Simulation summary

compound  space group  case  functional  calculated electronic band gap [eV]
Y2ScInN4  R3m  -  PBE  0.87
ordered Sc0.5In0.5N  R-3m  (0001) in-plane biaxial strain of +1.5%  PBE0  3.88